Calculated properties

With HSE06 (partly with r²SCAN force constants) + T-matrix and Boltzmann transport, we obtain for a Fe substitutional on C in 4H-SiC (4H phase, quasicubic C site, +2 charge state, spin moment 2 μB, Fe displaced from the lattice site, without scattering by free carriers, direction-averaged) (remark: the same calculation in r2SCAN missed its lab check on dopants that give free carriers; the defect's scattering is probably a little low; leaves out scattering by the defect's spin or reorientation; may not be converged in the phonon mesh; rough, as it's largely extrapolated to long waves; from a small supercell, whose images affect the defect strongly) a lattice part of the thermal conductivity at 300 K with 1 × 10²¹ defects per cm³ of 67.0 W/(m·K). With HSE06 (partly with r²SCAN force constants) + T-matrix and Boltzmann transport, we obtain for As at an interstitial site in diamond (C) (defect conc. 1E20/cm3, q = +1, 2 unpaired e⁻, excl. free-carrier scattering) (remark: the same calculation in r2SCAN missed its lab check on dopants that give free carriers; leaves out scattering by the defect's spin or reorientation; from a small supercell, whose images affect the defect strongly) a κ_lat at 300 K with boundary scattering (L = 20 nm) of 57.7 W/(m·K), a κ_lat at 300 K with boundary scattering (L = 100 nm) of 135 W/(m·K) and a κ_lat at 300 K with boundary scattering (L = 1000 nm) of 218 W/(m·K). With r²SCAN + T-matrix and Boltzmann transport, we obtain for a P substitutional on N in InN (isotropic average, with 1e20 neutral defects per cm³) (remark: this method missed its lab check) a κ_lat at 300 K with boundary scattering (L = 20 nm) of 10.3 W/(m·K), a κ_lat at 300 K with boundary scattering (L = 100 nm) of 23.3 W/(m·K) and a κ_lat at 300 K with boundary scattering (L = 1000 nm) of 45.4 W/(m·K). Calculations on interstitial Mg in alpha-Al2O3 (space group R-3c) (charge +2, no free-carrier scattering, averaged over directions) with HSE06 (partly with r²SCAN force constants) + T-matrix and Boltzmann transport (remark: the same calculation in r2SCAN missed its lab check on dopants that give free carriers; the defect's scattering is probably a little low) yield a lattice thermal conductivity at 300 K for a defect concentration of 1 × 10¹⁷ cm⁻³ of 37.3 W/(m·K), a 300 K lattice thermal conductivity at a defect density of 1E18 cm-3 of 37.2 W/(m·K), a κL at 300 K with 1 × 10¹⁹ defects/cm³ of 36.4 W/(m·K), a κL at 300 K with 1 × 10²⁰ defects/cm³ of 30.7 W/(m·K) and a lattice part of the thermal conductivity at 300 K with 1 × 10²¹ defects per cm³ of 18.1 W/(m·K). With HSE06 (partly with r²SCAN force constants) + T-matrix and Boltzmann transport, we obtain for In on Al's site in wurtzite AlN (space group P63mc) (neutral, 1e20 defects/cm³) (remark: the same calculation in r2SCAN missed its lab check) an in-plane (⊥ c) lattice thermal conductivity at 300 K of 138 W/(m·K) and a c-axis lattice thermal conductivity κL at 300 K of 140 W/(m·K). With PBEsol (partly with r²SCAN force constants) + T-matrix and Boltzmann transport, we obtain for a vacancy on O's site in β-Ga2O3 (space group C2/m) (threefold (two octahedral Ga neighbors) O site, neutral, 1e20 defects/cm³, averaged over directions) (remark: the same calculation in r2SCAN missed its lab check; a lower structure may have been missed; this charge state may not be the stable one) a κ_lat at 300 K with boundary scattering (L = 20 nm) of 5.22 W/(m·K), a κ_lat at 300 K with boundary scattering (L = 100 nm) of 7.96 W/(m·K) and a κ_lat at 300 K with boundary scattering (L = 1000 nm) of 11.2 W/(m·K). Calculations on a vacancy on O's site in ZnInGaO4 (space group R3m) (ordered model, (1 Ga + 3 In)-coordinated O site, charge +2, no free-carrier scattering, averaged over directions) with HSE06 (partly with r²SCAN force constants) + T-matrix and Boltzmann transport (remark: the same calculation in r2SCAN missed its lab check on dopants that give free carriers; the defect's scattering is probably a little low; the real, disordered material conducts heat much less well; a lower structure may have been missed; this charge state may not be the stable one) yield a lattice thermal conductivity at 300 K for a defect concentration of 1 × 10¹⁷ cm⁻³ of 25.4 W/(m·K), a 300 K lattice thermal conductivity at a defect density of 1E18 cm-3 of 25.3 W/(m·K), a κL at 300 K with 1 × 10¹⁹ defects/cm³ of 24.8 W/(m·K), a κL at 300 K with 1 × 10²⁰ defects/cm³ of 21.4 W/(m·K) and a lattice part of the thermal conductivity at 300 K with 1 × 10²¹ defects per cm³ of 13.3 W/(m·K). Calculations on an Al substitutional on B in c-BN (charge state 0, 1×10²⁰ defects per cm³) with PBEsol (partly with r²SCAN force constants) + T-matrix and Boltzmann transport (remark: the same calculation in r2SCAN missed its lab check) yield a κL (300 K, defect mass perturbation only) of 568 W/(m·K) and a lattice thermal conductivity at 300 K with defect scattering from force-constant changes only of 570 W/(m·K). Calculations on C on Ga's site in zinc-blende GaAs (space group F-43m) (neutral, 1 unpaired electron, 1e20 defects/cm³) with HSE06 (partly with r²SCAN force constants) + T-matrix and Boltzmann transport (remark: the same calculation in r2SCAN missed its lab check; leaves out scattering by the defect's spin or reorientation; the change in the bonds probably reaches beyond the atoms calculated; from a small supercell, whose images affect the defect strongly) yield a κ_lat at 300 K with boundary scattering (L = 20 nm) of 5.80 W/(m·K), a κ_lat at 300 K with boundary scattering (L = 100 nm) of 11.4 W/(m·K) and a κ_lat at 300 K with boundary scattering (L = 1000 nm) of 19.8 W/(m·K).